Simulation summary

Ta2Hf2MoZr3C4N4 (C2/m) | DFT (r2SCAN) | average distance from Zr to its 6 nearest neighbors: 2.295 Å | average distance from Mo to its 6 nearest neighbors: 2.285 Å
ZrHf2NaO6 (Cm) | DFT (r2SCAN) | average distance from Zr to its 6 nearest neighbors: 2.183 Å | average distance from Hf to its 6 nearest neighbors: 2.101 Å
Zr5HfPb2O14 (Pm) | DFT (r2SCAN) | average distance from Zr to its 6 nearest neighbors: 2.115 Å | average distance from Hf to its 6 nearest neighbors: 2.100 Å
Ti2ZrHfTe8 (C2/m) | r2SCAN+D3(BJ) | average distance from Zr to its 6 nearest neighbors: 2.877 Å | average distance from Hf to its 6 nearest neighbors: 2.856 Å
SnZrTi2Pb4O12 (Fmm2) | hybrid DFT (HSE06) | average distance from Zr to its 6 nearest neighbors: 2.092 Å
ZrHfCl4Br4 (P2) | r2SCAN+D3(BJ) | average distance from Zr to its 6 nearest neighbors: 2.549 Å
ZrHfAg2Sc2S8 (C2/m) | hybrid DFT (HSE06) | average distance from Zr to its 6 nearest neighbors: 2.570 Å | average distance from Hf to its 6 nearest neighbors: 2.546 Å
Mo2Nb4ZrHfB8 (P2/m) | DFT (r2SCAN) | average distance from Zr to its 6 nearest neighbors: 2.395 Å | average distance from Hf to its 6 nearest neighbors: 2.385 Å
Mo4V2TiZrN8 (C2/m) | DFT (r2SCAN) | average distance from Zr to its 6 nearest neighbors: 2.238 Å | average distance from Ti to its 6 nearest neighbors: 2.183 Å
HfZr2S3Se3 (Cm) | HSE06+D3 | average distance from Zr to its 6 nearest neighbors: 2.619 Å
W4ZrHfO16 (C2/m) | rev-vdW-DF2 | average distance from Zr to its 6 nearest neighbors: 2.082 Å | average distance from Hf to its 6 nearest neighbors: 2.062 Å
TiZr2S4Se2 (Cm) | HSE06+D3 | average distance from Zr to its 6 nearest neighbors: 2.596 Å